DFT results

FeVSi2 [P21], (100) surface, 4.6 Å film
functional: PBE
remark: doubtful: it includes the strain energy of another functional's geometry
surface formation energy: 1.94 J/m2

lutetium oxide Lu2O3 [P-3m1]
functional: HSE06@PBE
computed Eg (direct): 6.094 eV
experiment: Lu2O3 (cubic, Ia-3): band gap = 5.8 eV

Hf2ZrTi2N5 [I4/mmm]
functional: PET-OMat-S (machine-learned potential)
heat of formation: -1.77 eV atom⁻¹

D03 Fe3Ni, (110) surface plane, 4.0 Å thick layer
functional: SevenNet-l3i5 (machine-learned potential)
surface formation energy: 1.42 J/m2

Fe3Co3NiPd2 [P31m], (10-10) surface, 7.7 Å film
functional: PBEsol
nearest-neighbor distance averaged over all atoms: 2.398 Å
vertical distance between the film's topmost and bottommost nuclei: 6.642 Å
smallest interatomic separation: 2.288 Å

gallium telluride GaTe, two-dimensional (2D) nanosheet
functional: SCAN
ionization potential (IP): 5.15 eV

γ-CsPbBr3, (010) surface plane, 4.7 Å thick layer
functional: PBEsol+D3
E_vac − E_CBM: 2.45 eV

K4Na4AsPCl2 [Pm]
functional: PBEsol
computed gap between the highest occupied and lowest unoccupied levels: 0.017 eV